First-principles data

GaNbTi(0001) in P6₃/mmc, hexagonal by r2SCAN meta-GGA → surface energy 2.3 J/m2
IrLi₂Mg(221) in P4̄3m, cubic by r2SCAN meta-GGA → surface energy 1.1 J/m2
LiMnNiO₄(110) in Imma, orthorhombic by r2SCAN meta-GGA (remark: may be polar) → surface energy 1.3 J/m2
BiNZr₃(131) in Cmcm, orthorhombic by r2SCAN meta-GGA → surface energy 1.2 J/m2
Al₈F₄₈Sc₇Ti(1̄11) in R3̄, rhombohedral by r2SCAN meta-GGA → surface energy 0.8 J/m2
CGaTi₃(130) in Cmcm, orthorhombic by r2SCAN meta-GGA → surface energy 2.1 J/m2
PbSe₂Sn(213̄4) in R3̄m, rhombohedral by RPBE (remark: perhaps lowered by a distortion) → surface energy 0.1 J/m2
B₆TaZr₂(0001) in P6/mmm, hexagonal by r2SCAN meta-GGA → surface energy 3.3 J/m2
AlGa₇Mg₁₆N₃₂P₈(010) in Cm, monoclinic by r2SCAN meta-GGA → surface energy 2.0 J/m2
Al₁₂O₂₄SeSr₈Te(110) in P4̄3m, cubic by r2SCAN meta-GGA (remark: may be polar) → surface energy 1.3 J/m2
BaCuDyTe₃(011) in Cmcm, orthorhombic by r2SCAN meta-GGA → surface energy 0.4 J/m2
AlGeLiTe₄(100) in I4̄, tetragonal by r²SCAN+rVV10 → surface energy 0.5 J/m2
Mo₄Nb₂W₃(0001) in P3̄m1, trigonal by r2SCAN meta-GGA → surface energy 3.3 J/m2
As₇BiIn₈(311) in F4̄3m, cubic by r²SCAN+rVV10 → surface energy 0.7 J/m2
Ti2TaMo2 in R-3m, (01-18) surface by r2SCAN meta-GGA → surface energy 2.5 J/m2
Cd₂Cs₃HgSe₉Y₃(110) in Cmcm, orthorhombic by r²SCAN+rVV10 → surface energy 0.4 J/m2
Sc4Ir7Ge6 in Im-3m, (111) surface by r2SCAN meta-GGA → surface energy 1.8 J/m2
cubic trilithium antimonide(331) by r²SCAN+rVV10 → surface energy 0.7 J/m2
Cd₃Mg₂Se₅(110) in Cmc2₁, orthorhombic by r2SCAN meta-GGA → surface energy 0.4 J/m2
Al₃Cr₄Mg₄PdS₁₆(110) in P2/m, monoclinic by r2SCAN meta-GGA → surface energy 0.6 J/m2
chalcopyrite As₂BeSn(116) in I4̄2d, tetragonal by r²SCAN+rVV10 → surface energy 1.0 J/m2
B₃Ba₅ClO₉(111) in C222₁, orthorhombic by r2SCAN meta-GGA (remark: may be polar) → surface energy 0.7 J/m2
beta-calcium digermanide(101̄7) by r²SCAN+rVV10 → surface energy 0.9 J/m2
Heusler AlCo₂Ti(331) in Fm3̄m, cubic by r2SCAN meta-GGA → surface energy 2.8 J/m2